First-principles data

Crystal & System & Functional & Remark & Binding energy of the Co 2p3/2 photoemission line (zero at the Fermi level, calibrated using one measured line) [eV] \\
\hline
clean Co(0001) & surface Co atom (bonded to 9 Co, and to 3 C of the adsorbate; level with the adsorbate-free surface's top heavy atom) beside intact adsorbed Mo(C6H6)2, adsorbed at a surface density of 1.19 × 10¹⁴ per cm² & PBEsol ΔSCF on r²SCAN+rVV10 geometries & its lab check passed, but had no case like this; partly dissociated, with a bond stretched by over 18%; its calibration, in a metal, may not carry over; about the mean of a spin-split line & 778.33 \\